{"formula": "MgTi2N3", "sg": "Immm", "case": "double counting: following, bands: r2scan, kelvin: 600, wavelength: 5000", "xc": "r2SCAN+DMFT at 600 K with no U on the anions", "band gap in the paramagnetic state (DMFT optics) [eV]": 0.0, "DMFT reflectance at 5000 nm [%]": 95, "DMFT absorption coefficient at 5000 nm [per μm]": 42.5, "ratio of DMFT to DFT optical spectral weight up to 0.5 eV [%]": 90, "share of incident solar energy absorbed by a flat surface in DMFT [%]": 59, "daylight transmittance of a 10 nm film of the metal from dynamical mean-field theory [%]": 72}